{"formula": "La2MgBi5", "sg": "Cmmm", "xc": "r²SCAN+rVV10", "mass per unit volume [g/cm³]": 9.30}
{"formula": "LaY2Au2", "sg": "P4/mbm", "xc": "r2SCAN", "remark": "elastically unstable", "mass per unit volume [g/cm³]": 8.93}